First-principles data

r2SCAN gives clinobarylite (BaBe2Si2O7) (at 300 K) a median free path (heat carriers) of 21 nm, a median speed (heat carriers) of 2.9 km/s and a median lifetime (heat carriers) of 8.2 ps.

r2SCAN predicts that CsCl-type CoSi (Pm-3m) (at 600 K) (remark: These force constants put the top of the spectrum at 397 cm⁻¹, where frozen waves give 421, so the fit is doubtful) has a median free path (heat carriers) of 4.0 nm, a median speed (heat carriers) of 3.1 km/s and a median lifetime (heat carriers) of 1.1 ps.

r2SCAN+rVV10 predicts that orthorhombic SiSe2 (Ibam) (at 600 K) has a median free path (heat carriers) of 8.2 nm, a median speed (heat carriers) of 3.5 km/s and a median lifetime (heat carriers) of 2.5 ps.

r2SCAN gives Sr3BiRhO6 (R-3c) (at 300 K) a median free path (heat carriers) of 25 nm, a median speed (heat carriers) of 2.5 km/s and a median lifetime (heat carriers) of 8.9 ps.

r2SCAN predicts that CaPd(CO3)2 (R-3) (at 300 K) has a median free path (heat carriers) of 31 nm, a median speed (heat carriers) of 3.2 km/s and a median lifetime (heat carriers) of 8.2 ps.

r2SCAN+rVV10 predicts that alpha-V2O5 (Pmmn) (at 600 K) has a median free path (heat carriers) of 5.0 nm, a median speed (heat carriers) of 3.3 km/s and a median lifetime (heat carriers) of 1.6 ps.

r2SCAN predicts that Ca4RhO6 (R-3c) (at 600 K) has a median free path (heat carriers) of 6.6 nm, a median speed (heat carriers) of 3.4 km/s and a median lifetime (heat carriers) of 1.7 ps.

r2SCAN gives Lu2GeO5 (P2_1/c) (at 600 K) a median free path (heat carriers) of 18 nm, a median speed (heat carriers) of 2.6 km/s and a median lifetime (heat carriers) of 6.4 ps.

r2SCAN predicts that CaAl9ZrO15(BO3) (P6_3/m) (at 300 K) has a median free path (heat carriers) of 29 nm, a median speed (heat carriers) of 4.6 km/s and a median lifetime (heat carriers) of 6.2 ps.

r2SCAN+rVV10 gives Cu4ZrTe4 (I-42m) (at 300 K) a median free path (heat carriers) of 64 nm, a median speed (heat carriers) of 1.9 km/s and a median lifetime (heat carriers) of 28 ps.

r2SCAN predicts that Ba3Zr2TiO9 (P-3m1) (at 600 K) has a median free path (heat carriers) of 2.1 nm, a median speed (heat carriers) of 3.2 km/s and a median lifetime (heat carriers) of 1.3 ps.

r2SCAN+U predicts that LiMnFeO4 (Imma) (at 300 K) has a median free path (heat carriers) of 100 nm, a median speed (heat carriers) of 3.9 km/s and a median lifetime (heat carriers) of 23 ps.